First-principles data

r²SCAN ΔSCF on r²SCAN+rVV10 geometries gives a Si atom (in SiH3; bonded to 3 H, and to Si of the surface) of the adsorbed product of the step Si-H* + SiH3(NiPr2) → Si-SiH3* + HNiPr2 on H-terminated Si0.5Ge0.5(100)-(2×1) (one H per dimer atom) (coverage 0.82 per nm²) (remark: its lab check passed, but had no case like this; one random arrangement of the alloy; the product may have lower forms) a core-level Si 2p3/2 binding energy (from the vacuum level of the adsorbate-free surface, calibrated to one measured line) of 104.76 eV, a core-level Si 2p3/2 binding-energy shift (relative to the substrate's own line) of 0.81 eV, an initial-state part of the Si 2p3/2 shift (relative to the substrate's own line) of -0.42 eV and a final-state (screening) part of the Si 2p3/2 shift (relative to the substrate's own line) of 1.23 eV.
HSE06 ΔSCF on r²SCAN+rVV10 geometries gives a Si atom (bonded to 4 Cl, and to O of the surface) of intact adsorbed SiCl4 on hydroxylated m-HfO2(001) slab with 7.6 bridge-bonded OH per nm² of surface (coverage 0.95 per nm²) (remark: its lab check passed, but had no case like this) a core-level Si 2p3/2 binding energy (from the vacuum level of the adsorbate-free surface, calibrated to one measured line) of 108.75 eV.
r²SCAN ΔSCF on r²SCAN+rVV10 geometries predicts that a surface Si atom (bonded to 4 O, and to N of the adsorbate; 1.4 Å below the adsorbate-free surface's top heavy atom) beside intact adsorbed SiH2(NHtBu)2 on dehydrated amorphous SiO2 surface exposing strained silicon atoms and bearing 1.4 free OH groups per square nanometer (coverage 0.69 per nm²) (remark: its lab check passed, but had no case like this; one small patch, and a learned potential made the glass; the surface is metastable, as it has a lower form) has a core-level Si 2p3/2 binding energy (from the vacuum level of the adsorbate-free surface, calibrated to one measured line) of 109.19 eV, a core-level Si 2p3/2 binding-energy shift (relative to the substrate's own line) of 0.38 eV, an initial-state part of the Si 2p3/2 shift (relative to the substrate's own line) of 0.82 eV and a final-state (screening) part of the Si 2p3/2 shift (relative to the substrate's own line) of -0.44 eV.
HSE06 ΔSCF on r²SCAN+rVV10 geometries predicts that a Si atom (in I3Si; bonded to 3 I, and to N of the surface) of the adsorbed product of the step N-H* + SiI4 → N-SiI3* + HI on β-Si3N4(0001) slab terminated by 6.0 NH2 and 6.0 NH per square nanometer of surface (coverage 0.67 per nm²) (remark: its lab check passed, but had no case like this; the product may have lower forms) has a core-level Si 2p3/2 binding energy (from the vacuum level of the adsorbate-free surface, calibrated to one measured line) of 106.77 eV and a core-level Si 2p3/2 binding-energy shift (relative to the substrate's own line) of 2.09 eV.
PBEsol ΔSCF on r²SCAN+rVV10 geometries gives a Si atom (bonded to 4 Cl) of intact adsorbed SiCl4 on bare W(110) surface (coverage 0.88 per nm²) (remark: its lab check passed, but had no case like this; at best metastable, as a reacted form is lower) a core-level Si 2p3/2 binding energy (from the Fermi level, calibrated to one measured line) of 102.98 eV.
PBEsol ΔSCF on r²SCAN+rVV10 geometries predicts that a Si atom (bonded to 3 O and C) of intact adsorbed SiPh(OMe)3 on bare Mo(110) surface (coverage 0.65 per nm²) (remark: its lab check passed, but had no case like this) has a core-level Si 2p3/2 binding energy (from the Fermi level, calibrated to one measured line) of 102.32 eV.
r²SCAN ΔSCF on r²SCAN+rVV10 geometries predicts that a surface Si atom (bonded to 3 Si, and to Cl of the adsorbate; 0.3 Å below the adsorbate-free surface's top heavy atom; one of 3 alike) beside reacted MoCl5 (split into Cl3Mo (on Si) and 2 × Cl (on Si)) on bare Si(100), with buckled dimers (p(2×2)) (coverage 0.85 per nm²) (remark: its lab check passed, but had no case like this; other products may be lower) has a core-level Si 2p3/2 binding energy (from the vacuum level of the adsorbate-free surface, calibrated to one measured line) of 105.15 eV, a core-level Si 2p3/2 binding-energy shift (relative to the substrate's own line) of 0.90 eV, an initial-state part of the Si 2p3/2 shift (relative to the substrate's own line) of 0.69 eV and a final-state (screening) part of the Si 2p3/2 shift (relative to the substrate's own line) of 0.21 eV.
HSE06 ΔSCF on r²SCAN+rVV10 geometries gives a Si atom (in SiH4, which has no bond to the surface; bonded to 4 H) of reacted Si2H6 (split into H3OSi (with OH from the slab, on Ge) and H4Si (with no bond to the surface)) on (2×1)-reconstructed Ge(100) surface with one Ge–OH and one Ge–H per dimer, all Ge–OH on the same side of the row (coverage 0.78 per nm²) (remark: its lab check passed, but had no case like this; other products may be lower) a core-level Si 2p3/2 binding energy (from the vacuum level of the adsorbate-free surface, calibrated to one measured line) of 105.43 eV.
RPBE ΔSCF on r²SCAN+rVV10 geometries gives a Si atom (in SiH; bonded to H, and to 3 Pt of the surface; one of 2 alike) of reacted Si2H6 (split into 2 × SiH (on Pt) and 4 × H (on Pt)) on bare Pt(111) surface (coverage 0.94 per nm²) (remark: its lab check passed, but had no case like this; other products may be lower) a core-level Si 2p3/2 binding energy (from the Fermi level, calibrated to one measured line) of 99.72 eV.
r²SCAN ΔSCF on r²SCAN+rVV10 geometries predicts that a Si atom (bonded to 4 I, and to Si of the surface) of intact adsorbed SiI4 on bare, unpassivated NiSi(010) (space group No. 62, Pnma setting, b shortest) (coverage 0.89 per nm²) (remark: its lab check passed, but had no case like this; the thin slab distorts; the surface is metastable, as it has a lower form; partly dissociated, with a bond stretched by over 18%; at best metastable, as a reacted form is lower) has a core-level Si 2p3/2 binding energy (from the Fermi level, calibrated to one measured line) of 100.77 eV, a core-level Si 2p3/2 binding-energy shift (relative to the substrate's own line) of 1.21 eV, an initial-state part of the Si 2p3/2 shift (relative to the substrate's own line) of 1.58 eV and a final-state (screening) part of the Si 2p3/2 shift (relative to the substrate's own line) of -0.37 eV.
HSE06 ΔSCF on r²SCAN+rVV10 geometries gives a Si atom (in C4H13N2Si; bonded to H and 2 N, and to N of the surface) of reacted SiH(NMe2)3 (split into C4H13N2Si (on Ga and N) and C2H6N (on Ga)) on pristine GaN(10-10) (coverage 1.01 per nm²) (remark: its lab check passed, but had no case like this; other products may be lower) a core-level Si 2p3/2 binding energy (from the vacuum level of the adsorbate-free surface, calibrated to one measured line) of 106.52 eV.
r²SCAN ΔSCF on r²SCAN+rVV10 geometries gives a Si atom (bonded to 2 H and 2 N, and to N of the surface) of intact adsorbed SiH2(NHtBu)2 on TaN(100) (cubic, clean, distorted) (coverage 0.65 per nm²) (remark: its lab check passed, but had no case like this; the thin slab distorts; the surface is metastable, as it has a lower form; the slab is probably too thin, so it may be 0.4 eV off) a core-level Si 2p3/2 binding energy (from the Fermi level, calibrated to one measured line) of 102.42 eV.
PBEsol ΔSCF on r²SCAN+rVV10 geometries predicts that a surface Si atom (bonded to 3 Co and 3 Si, and to Si of the adsorbate; level with the adsorbate-free surface's top heavy atom) beside intact adsorbed SiI4 on clean Si-Co-Si trilayer-terminated CoSi2(111) (coverage 0.91 per nm²) (remark: its lab check passed, but had no case like this; at best metastable, as a reacted form is lower) has a core-level Si 2p3/2 binding energy (from the Fermi level, calibrated to one measured line) of 99.30 eV and a core-level Si 2p3/2 binding-energy shift (relative to the substrate's own line) of -0.28 eV.
HSE06 ΔSCF on r²SCAN+rVV10 geometries gives a Si atom (in SiH2; bonded to 2 H, and to 2 O of the surface) of the adsorbed product of the step SiH3* → SiH2* + H* (earlier: SiH3(NiPr2) dissociates at its bond to NiPr2) on bare anatase-phase TiO2 (101) substrate (coverage 0.86 per nm²) (remark: its lab check passed, but had no case like this; the product may have lower forms) a core-level Si 2p3/2 binding energy (from the vacuum level of the adsorbate-free surface, calibrated to one measured line) of 107.11 eV.
r²SCAN ΔSCF on r²SCAN+rVV10 geometries gives a Si atom (in Cl2HSi; bonded to H and 2 Cl, and to O of the surface) of reacted SiHCl3 (split into Cl2HSi (on La and O) and Cl (on La)) on bare hexagonal La2O3(0001) surface (coverage 0.83 per nm²) (remark: its lab check passed, but had no case like this; other products may be lower; a little less sure, as it converged slowly) a core-level Si 2p3/2 binding energy (from the vacuum level of the adsorbate-free surface, calibrated to one measured line) of 107.30 eV.
PBEsol ΔSCF on r²SCAN+rVV10 geometries predicts that a Si atom (in CH3Cl2Si; bonded to C and 2 Cl, and to O of the surface) of reacted SiMeCl3 (split into CH3Cl2Si (on O and Zr) and Cl (on Zr)) on bare (-111) surface of monoclinic ZrO2 (coverage 0.75 per nm²) (remark: its lab check passed, but had no case like this; other products may be lower) has a core-level Si 2p3/2 binding energy (from the vacuum level of the adsorbate-free surface, calibrated to one measured line) of 107.87 eV.